Compound & Symmetry & Case & Functional & Remark & Result \\
\hline
transition state for the gas-phase abstraction reaction MoO$_{2}$I$_{2}$ + H → MoO$_{2}$I + HI & - & via the spin-doublet route & ωB97X-D3(BJ) & - & r_Mo–I (breaking bond) 2.68 Å; Mo-I Mayer bond order (breaking bond) 0.78; r(H–I) for the bond being formed 1.90 Å; forming-bond H-I Mayer BO 0.40 \\
isolated Cu adatom on 2 ML of pseudomorphic Pd on W(110) & - & - & RPBE & not checked against measurements; probably depends on the cell's size; the added element's arrangement is assumed & energy barrier for the exchange mechanism with a surface atom 0.977 eV \\
gas-phase reaction Hf(NHMe)(OMe)3 → HfH(OMe)3 + HN=CH2 & - & - & PBE0-D3(BJ) & - & transition-state imaginary wavenumber (magnitude) 121 cm⁻¹; d$_{TS}$(C-H), breaking bond 2.032 Å; d$_{TS}$(Hf-N), breaking bond 2.407 Å; length of the incipient Hf-H bond at the first-order saddle point 1.912 Å \\
an adlayer of CN on Si-terminated tetragonal WSi2(112) & - & 1.24 nm² cell & optB88-vdW//rev-vdW-DF2 & not checked against measurements; the surface itself rearranges; lies above a mixture of thinner and denser layers in rev-vdW-DF2 & mean formation energy per adsorbate at 6.4 per nm², referenced to CH$_{4}$(g), NH$_{3}$(g) and H$_{2}$(g) 2.45 eV; mean formation energy per adsorbate at 8.0 per nm², referenced to CH$_{4}$(g), NH$_{3}$(g) and H$_{2}$(g) 2.50 eV \\
the CsCl-type RuAl(110) / C11b WSi2(110) junction & - & listed from the bottom up, matched at 11:8 surface cells, strained by up to 2.1%, each crystal's close-packed rows turned from the last one's by 13° & RPBE & the same calculation in r2SCAN missed its lab check; an idealized interface & adhesion energy of WSi$_{2}$ on RuAl 3.27 J/m^2 \\
a free-standing (100) film of 6 cation layers cut from monoclinic (P21/c) ZrO2 & - & at -3% biaxial strain, bare & r2SCAN+rVV10 & not checked against measurements & effective CN in cation plane 1, numbered from the surface inward and averaged over both faces 5.5; effective CN in cation plane 2, numbered from the surface inward and averaged over both faces 6.8; effective CN in cation plane 3, numbered from the surface inward and averaged over both faces 6.8 \\
hydroxylated m-HfO$_{2}$($\bar{1}$11) slab with 2.3 singly coordinated and 2.3 bridge-bonded OH groups per nm² of surface & - & surface O atom (bonded to 2 H and Hf; donating an H bond to O; 0.1 Å above the adsorbate-free surface's top heavy atom) beside reacted HI (split into I (on Hf) and H (on O)), coverage 0.76 × 10¹⁴ cm⁻² & r2SCAN ΔSCF on r2SCAN+rVV10 geometries & its lab check passed, but had no case like this; other products may be lower & oxygen 1s ionisation energy referred to the adsorbate-free surface's vacuum level after calibration against a single measured line 538.75 eV; XPS chemical shift of O 1s from the substrate component 3.54 eV; initial-state O 1s chemical shift referenced to the substrate signal 1.69 eV; relaxation contribution to the O 1s chemical shift with respect to the substrate peak 1.85 eV \\
wurtzite ZnO & P63mc & Hf on Zn's site, charge +2, no free-carrier scattering, 1e20 defects/cm³ & HSE06 (partly with r2SCAN force constants) + T-matrix and Boltzmann transport & the same calculation in r2SCAN missed its lab check on dopants that give free carriers; the change in the bonds probably reaches beyond the atoms calculated; the longest shear waves are probably too slow & average defect scattering rate of 0.5 THz phonons from mass contrast alone 0.035 ns⁻¹; average defect scattering rate of 1 THz phonons from mass contrast alone 0.65 ns⁻¹ \\
ScAl7N8 & Cm & interstitial W, an ordered alloy & DD-RSH-CAM & a lower state may be missing; this method missed its lab check on levels & no-phonon line energy for electron trapping by the defect in charge state +3 3.15 eV; relaxation energy for electron capture in charge state +3 0.51 eV; mean phonon energy E$_{ph}$ for capture of an electron by the +3 charge state 89 meV; classical energy barrier to non-radiative electron capture by the defect in charge state +3 3.42 eV; emission peak energy for radiative electron capture in charge state +3 2.64 eV; full width at half maximum of the emission band at 300 K for electron capture at charge +3 0.52 eV \\
low quartz (silica) & - & vacancy–P complex (VSi–PSi), charge 0, spin 1/2, about C1 symmetry, nucleus: O with 1 O at 1.33 Å, part of the defect and with the most spin & hybrid DFT (HSE06) & - & ¹⁷O A$_{iso}$ -45.5 MHz; b(¹⁷O) in A∥ = a + 2b -122 MHz; quadrupolar coupling constant χ of oxygen-17 20.2 MHz; EFG asymmetry parameter η 0.52; spin density integrated over the atom's Voronoi cell 0.728 electrons; atomic s spin population ρ$_{s}$ (PAW sphere) 0.011 electrons \\
gas-phase dissociative ionization e⁻ + PH2Ph → PH2 + Ph⁺ + 2 e⁻ & - & - & B2GP-PLYP-D3(BJ)//ωB97X-D3(BJ) & not checked against measurements & thermodynamic threshold (T = 0 K) 11.66 eV \\
C$_{2}$H$_{2}$(ads) on clean Rh(111) & - & associative (non-dissociative) adsorption at 1.01 nm⁻² & vdW-DF2 & - & shortest bond length between an C atom of the adsorbate and an Rh atom of the surface 2.04 Å \\
Ga-on-Al substitutional defect near the amorphous Al$_{2}$O$_{3}$/amorphous InGaZn$_{4}$O$_{7}$ heterointerface & - & 2.0 Å into the amorphous Al2O3 from interface 1, at a site bonded to 4 O, Fermi level at the VBM of amorphous InGaZn4O7, against α-Ga and fcc Al & hybrid DFT (HSE06) & one site in one model; a hybrid's energy for a metal is a doubtful reference; not checked against measurements & E$_{f}$ (q = 0) 2.88 eV \\
CaZn5 & P6/mmm & r2SCAN structure & HSE06 + Boltzmann transport with a constant mean free path & the same calculation in r2SCAN missed its lab check & apparent carrier density 1/(e·abs(⟨R$_{H}$⟩)) at 295 K 4.64 ×10²² cm⁻³; 295 K Hall mobility per nm of MFP 1.13 cm²/(V s) \\
gas-phase reaction [Ti(NHMe)4]2 → 2 Ti(NHMe)4 & - & - & a collision-limit estimate on PBE0-D3(BJ) & not checked against measurements; at the collision or kT/h limit & log10(k∞,max/s⁻¹) at 300 °C 13.1; log10(k∞,max/s⁻¹) at 400 °C 13.1 \\
BuOH adsorbed on 4H-SiC(0001), with one OH on each top Si atom & - & coverage 1.02 per nm², intact & r2SCAN+rVV10 in VASP & not checked against measurements; an idealized termination & adsorption energy (negative if bound) -0.70 eV \\
Mo_Hf defect in a free-standing 1T-HfSe$_{2}$ monolayer & - & - & hybrid DFT (HSE06) & depends on the cell's size; such values missed their lab check & ε(+2/0) − E$_{v}$ -0.37 eV; E$_{c}$ − ε(+2/0) 1.73 eV; charge-state transition energy E(+2/0) on the absolute vacuum scale -6.50 eV \\
TiHCl$_{3}$···AlH$_{2}$(CH$_{3}$) product complex formed by gas-phase ligand exchange between Ti(CH$_{3}$)Cl$_{3}$ and AlH$_{3}$ & - & singlet state & PBE0-D3(BJ)//ωB97X-D3(BJ) & not checked against measurements & enthalpy at 298 K with respect to the infinitely separated reactants -101.3 kJ/mol \\
gas-phase dissociative electron attachment e⁻ + InMe2(OCH2CF3) → InMe2 + OCH2CF3⁻ & - & - & PBE0-D3(BJ)//ωB97X-D3(BJ) & not checked against measurements & thermodynamic threshold (T = 0 K) 1.16 eV \\
antiparallel bilayer of HfS2 with its upper layer shifted 5/12 of the cell's long diagonal from AbC CbA stacking & - & at +2% biaxial strain, sites lettered from the bottom, anions in capitals, AbC AcB is at 1/3 & r2SCAN+rVV10 & not checked against measurements & energy measured from that of the AbC AcB stacking sequence 7.03 meV per unit cell; interlayer distance between facing atomic planes 3.143 Å; potential step ΔV (upper minus lower vacuum) 11.6 mV \\
Ge(110) with a single hydrogen atom chemisorbed on each first-layer germanium atom & - & etch step (*Ge)(*GeH)2GeH + HBr(g) → (*Ge)(*GeH)2GeBr + H2(g) (HBr replacing H), 1.36 nm² surface cell & HSE06-D3(BJ)//r2SCAN+rVV10 with a CCSD(T) cluster correction & r2SCAN+rVV10 missed its lab check on barriers & E$_{a}$ (from the adsorbed state) 1.46 eV; saddle-point energy relative to the separated-reactant asymptote 1.30 eV; ΔE‡_rev (adsorbed products → TS) 1.56 eV \\
P42/nmc Hf$_{0.5}$Zr$_{0.5}$O$_{2}$ containing 12.5 cation% Nb and compensating cation vacancies on 3.12% of the cation sites & - & fully relaxed, single Zr$_{14}$Hf$_{13}$Nb$_{4}$O$_{64}$ SQS & r2SCAN+rVV10 & the tetragonal cell is distorted, and is tetragonal only on average & cell volume normalized per cation site 33.27 Å3 \\
wz-AlN:B,Lu with 8.33% B and 8.33% Lu as percentages of all cation sites & - & single-domain, fully relaxed Al$_{40}$B$_{4}$Lu$_{4}$N$_{48}$ supercell, one special quasi-random structure & hybrid DFT (HSE06) & the same calculation in r2SCAN+rVV10 missed its lab check & piezoelectric strain coefficient d$_{33}$ 6.8 pm/V; piezoelectric strain coefficient d$_{31}$ -2.8 pm/V; piezoelectric strain coefficient d$_{15}$ -2.8 pm/V; d$_{33}$,f of a substrate-clamped film along the c axis 4.78 pm/V \\
fluorosilicate glass (SiOF) with 7% F (modelled as Si36F8O68) & - & reaction Si-O + HCl → Si-Cl + H-O of one molecule with one Si-O bond, at one 1.63 Å bond picked for a low transition state, with the attacked Si bonded to 4 O, and the leaving O to 2 Si at an angle of 132° to the bond & r2SCAN+rVV10 & this method missed its lab check on reaction energies; the glass is a bond-switching model & ΔE$_{r}$ with respect to the isolated gas molecule and the empty glass host (exothermic if < 0) 0.72 eV \\